Calculated properties

- In2C3N6 (C2/m), +3% uniaxial strain along [100], other dimensions held: r²SCAN strain energy 3.916 meV atom⁻¹, tension-positive uniaxial stress 3.383 GPa
- ordered Cd0.8Hg0.2S0.2Te0.8 (R3m): PET-MAD-S 1.6+D3(BJ) (machine-learned potential) formation energy -0.50 eV/atom